Calculated properties

| Compound | Symmetry | Case | lab value | Functional | Mean electron mass [m_e] |
|---|---|---|---|---|---|
| silica | I4/mmm | under biaxial strain of +1.5% in the (001) plane | SiO2 (amorphous): electron mass 0.5 m_e (film, tunnelling effective mass, thermally grown thin oxide, Fowler-Nordheim tunnelling) | GLLB-SC | 0.63 |
| LaLiO7Sb2 | I-4m2 | under biaxial strain of -4.5% in the (001) plane | - | DFT (LDA) | 0.27 |